First-principles data

When a carbon–phosphorus defect pair (C_Si–P_Si) in 4H-SiC (4H polytype, charge 0, spin 1/2, on the quasi-cubic site of Si and the quasi-cubic site of Si, about C1 symmetry, nucleus: C with 3 C at 1.56 to 1.57 Å, part of the defect and with the most spin) is calculated with HSE06 (remark: this charge is never the stable one), the ¹³C hyperfine A-tensor eigenvalue closest to zero is 66.7 MHz, the ¹³C hyperfine tensor eigenvalue with the second-largest absolute value is 66.8 MHz, the ¹³C hyperfine tensor eigenvalue with the largest absolute value is 247 MHz and the core-polarization contribution to the ¹³C isotropic hyperfine coupling constant is -72.3 MHz.
We ran r2SCAN+rVV10 on the etch step O2(g) → 2 O (each on 3 Ta) (O2 breaking its O-O bond) on bare TaN(0001) in the θ phase, ending in Ta (0.89 nm² slab cell) (remark: not checked against measurements; no saddle was found; the surface is metastable, as it has a lower form) and found that its forward activation energy, relative to the initial state (IS) is 0.00 eV.
When the reaction Si-Si + CH3OH → Si-OCH3 + H-Si of one molecule with one Si-Si bond in amorphous H12Si108 (a-Si:H, 10 at.% H) (at one 2.45 Å bond picked for a low transition state, with the attacked Si bonded to 1 H and 3 Si, and the leaving Si to 4 Si at angles of 109°, 119° and 122° to the bond) is calculated with PBE0-D3(BJ) on r2SCAN+rVV10 geometries (remark: not checked against measurements; a learned potential made the glass; some cells of the glass have a lower form), the reactant complex energy with respect to the isolated molecule and the empty glass is -0.56 eV.
When randomly placed Ag atoms on Cu sites in Cu (Fm-3m) (25.0 per 100 lattice sites, atoms at rest, averaged over directions) is calculated with LDA + Kubo-Greenwood on PBEsol geometries, the residual electrical resistivity is 1.5 uOhm cm and the ratio of residual resistivity ρ0 to defect content is 0.060 μΩ cm per % of sites.
When a hafnium substitutional on aluminum in corundum (Al2O3) (q = -1) is calculated with HSE06 (partly with r2SCAN force constants) + T-matrix (remark: not checked against measurements; the defect's scattering is probably a little low; a charged defect's resonance can depend on the cell's size), the first (lowest) phonon-scattering resonance frequency, from phase shifts, whether sharp or broad is 3.5 THz.
We ran DD-PBE0 on HSE06 geometries on a sulfur–vacancy defect pair (S_O–V_O) in alpha-quartz SiO2 (#154) (charge state +1, total spin 1/2, approximate point group C1) (remark: this charge is never the stable one) and found that its total spin population on the O atoms is 0.20 electrons, its total spin population on the S atoms is 0.10 electrons and its total spin population on the Si atoms is 0.70 electrons.
We ran r²SCAN on near-interfacial F_i defect in an a-HfO2/a-In3GaZn2O8 stack (depth of 0.6 Å in amorphous HfO2 from interface 2, 1 Hf neighbor(s) in charge state +1, 2 Hf neighbor(s) in charge state -1) (remark: one site in one model; shallow levels aren't counted; includes a wider rearrangement of the stack) and found that its stable charge state at the VBM of amorphous In3GaZn2O8 is 1 e and its defect charge state with the Fermi level at the conduction band edge of amorphous In3GaZn2O8 is -1 e.
We ran HISS on an O dangling bond (backed by three Hf) with added H near the interface of amorphous HfO2 on monolayer WS2 (d_int = 1.5 Å (in a-HfO2, from interface #2)) (remark: one site in one model; shallow levels aren't counted; a lower structure may be missing) and found that its most stable charge state from VBM to CBM of ML WS2 is 0.00 e.
When an O atom (neighbours Ga at 1.81 Å (which has 5 O), Ga at 1.83 Å (5 O), Zn at 1.99 Å (4 O); 3.27 Å from the defect) at an O vacancy holding one H (charge -1; as H on metal; the missing O was bonded to 2 Ga and 2 Zn; nearest metals Zn at 1.6 Å, Ga at 1.8 Å, Ga at 2.1 Å, Zn at 2.2 Å and Ga at 3.2 Å) in amorphous Ga-Zn oxide (Ga:Zn = 5:1) is calculated with HSE06 on r2SCAN geometries (remark: such values missed their lab check; a learned potential made the glass; metals trap two of the electrons), the ¹⁷O NMR quadrupolar coupling parameter C_Q is 4.84 MHz and the asymmetry parameter η of the electric field gradient tensor is 0.53.
When a carbon–magnesium defect pair (C_O–Mg_Hf) in ordered Hf0.5Zr0.5O2 (#7) (polar orthorhombic phase, Hf and Zr in alternate (001) planes, charge +1, spin 1/2, on the O site with 2 Hf and 1 Zr at a mean 2.11 Å, about C1 symmetry, nucleus: O with 1 Mg at 2.03 Å, 2 Zr at 2.15 to 2.17 Å and 1 Hf at 2.22 Å, 3.22 Å from the atom with the most spin) is calculated with PBEsol on HSE06 geometries (remark: this charge is never the stable one), the isotropic ¹⁷O hyperfine constant A_iso is -7.79 MHz, the uniaxial hyperfine constant b of the oxygen-17 nucleus (A∥ = a + 2b) is -2.14 MHz, the ¹⁷O quadrupole coupling constant is 1.30 MHz and the Voronoi spin population of the atom is 0.021 electrons.
We ran HSE06 on interstitial H in amorphous In-Si-Zn oxide (In:Si:Zn = 3:1:2) (remark: a learned potential made the glass; not checked against measurements; in r2SCAN it would probably ionise first at some sites) and found that its spread (1σ) over sites in the smallest single-hop diffusion barrier of H among the cations, charge state -1 is 0.46 eV.
When the band of the antisymmetric N-H stretch of weakly hydrogen-bonded NH2 bonded to Hf and Si (one mode per cell) at the reacting site after the step N-H* + HfCl4 → N-HfCl3* + HCl on β-Si3N4(0001) functionalized with NH2 at 6.0/nm² and NH at 6.0/nm² (1.5 nm² per periodic cell) is calculated with r2SCAN+rVV10 (remark: the product may have lower forms), the average interatomic distance in the bonds that stretch is 1.013 angstrom, the Cartesian interatomic force constant along the bond is 41.1 eV/Å² and the r(H···Cl/N) hydrogen bond is 2.49 angstrom.